Computed values

crystal & method & remark & E$_{f}$ (vs. Al(s), CH$_{4}$(g), NH$_{3}$(g), H$_{2}$(g)) [eV] \\
\hline
W(110) with adsorbed AlH(N(CH$_{3}$)$_{2}$) & r2SCAN+rVV10//rev-vdW-DF2 & the same calculation in rev-vdW-DF2 missed its lab check & -0.56 \\